First-principles data

1. TiWO5 [Pm, #6], +1% (001) biaxial strain: GGA-PBEsol (remark: doubtful) mean electron effective mass 0.73 electron masses
2. Ge3Si3N8 [Pm, #6], +1.5% (001) biaxial strain: LDA mean electron effective mass 0.42 electron masses
3. WMoS2Se2 [P3m1], -1.2% biaxial strain in the (0001) plane: PBE+D3(BJ) (remark: doubtful: the gap is so narrow that the bands may be inverted) mean electron effective mass 0.68 electron masses
4. ScNbO4 (scandium orthoniobate) [P-4m2, #115]: revPBE (remark: doubtful) mean electron effective mass 0.64 electron masses